{"formula": "VZrSe2Te2", "case": "sheet", "xc": "LDA", "lattice parameter a [Å]": 3.564, "lattice parameter b [Å]": 6.209, "mean nearest-neighbor separation [Å]": 2.577, "vertical distance between the top and bottom atoms [Å]": 3.441}
{"formula": "hexagonal HfMo3S8", "sg": "No. 187", "xc": "r2SCAN+rVV10", "theoretical bandgap [eV]": 0.00}
{"formula": "monoclinic NiZr2P", "sg": "No. 11", "case": "+2.4% (001) biaxial strain", "xc": "LDA", "theoretical bandgap [eV]": 0.00}
{"formula": "MoNbS4", "case": "sheet, in-plane uniaxial ε = -0.75%, ⊥ shortest lattice translation", "xc": "r2SCAN", "near-Fermi-level density of states (DOS, window half-width ≈ 0.2 eV) [states/eV per atom]": 0.438}
{"formula": "β-Hg2MoO4", "sg": "P21/c", "case": "+2.4% uniaxial strain along [001], other dimensions held", "xc": "HSE06@PBE", "theoretical bandgap [eV]": 2.95}
{"formula": "tetragonal RuVN", "sg": "No. 119", "xc": "PBE", "E_form [eV/atom]": -0.31}
{"formula": "tetragonal MnCuSb", "sg": "No. 119", "case": "+0.75% (110) biaxial strain", "xc": "MACE-MPA-0 (machine-learned potential)", "V/N [Å3/atom]": 19.2}
{"formula": "nevskite (BiSe)", "case": "+1% (0001) biaxial strain", "xc": "PBE+D3(BJ)", "strain energy per atom [meV/atom]": 1.258, "avg. in-plane stress (+ = tension) [GPa]": 0.754}